monoclinic ordered RhAsSe<sub>0.25</sub>S<sub>0.75</sub> (space group #8) was studied in HSE, where its theoretical band gap equals 0.68 eV. trigonal CaH<sub>2</sub>S<sub>2</sub> (space group #164) was studied in r²SCAN+rVV10, where its theoretical band gap equals 3.74 eV. hexagonal WTiRh<sub>6</sub> (space group #187) was studied in vdW-DF2, where its theoretical band gap equals 0.00 eV. ZnO (space group F-43m) (+1.5% uniaxial strain along [001]) was studied in HSE, where its theoretical band gap equals 2.20 eV. In the lab, unstrained ZnO (zinc blende, F-43m) shows a band gap of 3.27 eV. Within HSE, monoclinic MgAgAl<sub>4</sub> (space group #12) (+1.6% biaxial strain in the (001) plane) is found to have a theoretical band gap of 0.00 eV. Within GW (G₀W₀@r²SCAN), B1 magnesium oxide (+0.8% uniaxial strain along [110]) is found to have a theoretical band gap of 7.65 eV. In experiments on unstrained MgO (NaCl type, Fm-3m), the band gap is 8.0 eV. orthorhombic AuC<sub>2</sub>N<sub>3</sub> (space group #63) (-1.2% biaxial strain in the (001) plane) was studied in DD-RSH-CAM (remark: doubtful: the step to a band edge, which was taken from another method's bands, may not hold here), where its theoretical band gap equals 4.51 eV. Within r²SCAN, AlPbO3 (space group P-31m) is found to have a theoretical band gap of 0.53 eV. Within B3PW91, tetragonal ordered Hg<sub>0.6</sub>Zn<sub>0.4</sub>Te (space group #119) (+2.4% uniaxial strain along [001]) is found to have a theoretical band gap of 0.84 eV. Within HSE, cubic IrPS (space group #198) is found to have a theoretical band gap of 2.67 eV. Within HISS, tetragonal ordered Sn<sub>0.5</sub>Ge<sub>0.5</sub>O (space group #129) (+2% uniaxial strain along [100], other dimensions held) is found to have a theoretical band gap of 1.73 eV. Within HSE12s+SOC, orthorhombic BaSrZnAs<sub>2</sub> (space group #36) is found to have a theoretical band gap of 1.07 eV. TaCu2Al (space group P4/mmm) (on the lattice of TaRh2Al) was studied in r²SCAN+rVV10, where its theoretical band gap equals 0.00 eV. hexagonal HfOsP (space group #189) was studied in HSE, where its theoretical band gap equals 0.00 eV. Experiment gives HfOsP (P-62m) a band gap of 0 eV (Fe2P type, a metal, no gap). orthorhombic Li<sub>2</sub>Ag<sub>2</sub>TiS<sub>4</sub> (space group #21) was studied in HSE12s+SOC, where its theoretical band gap equals 2.59 eV. rhombohedral Al<sub>2</sub>GaP<sub>3</sub> (space group #146) was studied in r²SCAN, where its theoretical band gap equals 1.99 eV.